DFT results

tetragonal MgNi2O4 (I4_1/amd) by r2SCAN+U -> n-type DOS effective mass 2.1 mₑ, N_C (300 K) 7.8e+19 cm⁻³, energy offset of the next same-spin conduction band 0.00 eV, exchange splitting between the conduction band minima of the two spin channels 1.49 eV, effective hole mass 1.7 mₑ, effective hole mass for density of states calculations 1.1 mₑ
K2Ni2CoO6 (C2/m) by r2SCAN+U -> n-type DOS effective mass 11 mₑ, N_C (300 K) 9.5e+20 cm⁻³, energy offset of the next same-spin conduction band 0.30 eV, effective hole mass 2.8 mₑ, effective hole mass for density of states calculations 3.5 mₑ, 300 K effective density of valence-band states N_V 1.7e+20 cm⁻³
NaRa4CuO4(CO3)2 (I-42m) by r2SCAN meta-GGA -> n-type DOS effective mass 2.9 mₑ, N_C (300 K) 1.3e+20 cm⁻³, energy separation between the two lowest conduction bands 3.49 eV, effective hole mass 2.8 mₑ, effective hole mass for density of states calculations 4.6 mₑ, 300 K effective density of valence-band states N_V 2.5e+20 cm⁻³
monoclinic BaGa2UBr8 (P2/m) by r2SCAN+U -> n-type DOS effective mass 9.0 mₑ, N_C (300 K) 6.8e+20 cm⁻³, energy offset of the next same-spin conduction band 0.06 eV, exchange splitting between the conduction band minima of the two spin channels 1.05 eV, effective hole mass 2.3 mₑ, effective hole mass for density of states calculations 1.5 mₑ
RbBi2(SeO3)F5 (P21/c) by r2SCAN meta-GGA -> n-type DOS effective mass 2.2 mₑ, N_C (300 K) 8.2e+19 cm⁻³, energy separation between the two lowest conduction bands 0.00 eV, effective hole mass 1.0 mₑ, effective hole mass for density of states calculations 1.2 mₑ, 300 K effective density of valence-band states N_V 3.2e+19 cm⁻³
rhombohedral Ba4ZrRu3O12 (R-3m) by r2SCAN meta-GGA -> n-type DOS effective mass 5.8 mₑ, N_C (300 K) 3.5e+20 cm⁻³, energy offset of the next same-spin conduction band 0.00 eV, effective hole mass 8.2 mₑ, effective hole mass for density of states calculations 8.9 mₑ, 300 K effective density of valence-band states N_V 6.7e+20 cm⁻³
orthorhombic BaPbAl4O8 (Imm2) by r2SCAN meta-GGA -> n-type DOS effective mass 2.2 mₑ, N_C (300 K) 8.1e+19 cm⁻³, energy separation between the two lowest conduction bands 0.67 eV, effective hole mass 5.9 mₑ, effective hole mass for density of states calculations 9.1 mₑ, 300 K effective density of valence-band states N_V 6.9e+20 cm⁻³
triclinic AgNp4O12 (P-1) by r2SCAN meta-GGA -> n-type DOS effective mass 3.0 mₑ, N_C (300 K) 1.3e+20 cm⁻³, energy offset of the next same-spin conduction band 0.03 eV, exchange splitting between the conduction band minima of the two spin channels 0.04 eV, effective hole mass 18 mₑ, effective hole mass for density of states calculations 9.5 mₑ